DFT results

Formula  Case  Theory  Remark  log10 of the prefactor of the reaction from the adsorbed state in s⁻¹ at 250 °C  Common logarithm of the forward reaction rate coefficient (per second, from the adsorbed state) at 250 °C
bare Cu(111)  reaction HfCp(NMe2)3 → Hf(C5H5)(NMe2)2* + NMe2* (HfCp(NMe2)3 = (cyclopentadienyl)tris(dimethylamido)hafnium) at a full inhibitor layer of butyltrihydroxysilane (bound by Si(nBu)(OH)3 → SiC4H11O3* + ½ H2; 5.4 per nm²), less one molecule per cell,, 1.48 nm² cell, gas at 10 Pa  transition-state theory on r²SCAN+rVV10  not checked against measurements; a surface atom is drawn up, over an unknown barrier; from a constrained structure, not a true saddle; the inhibitors move aside, over an unknown barrier; the reference layer relaxed to a lower form; with estimated vibrations  9.8  -32.6
amorphous HfO2 with 6.7 OH per nm²  reaction [C6H5FN]* + HfCl4 → Cl* + [C6H5FN]HfCl3 at a full inhibitor layer of FC6H4NH2 (bound by FC6H4NH2 + OH* → C6H5NF* + H2O; 3.3 per nm²), less one molecule per cell,, 1.19 nm² cell, gas at 10 Pa  transition-state theory on r²SCAN+rVV10  not checked against measurements; from a constrained structure, not a true saddle; one patch of a glass that a learned potential made; with estimated vibrations  13.1  -2.3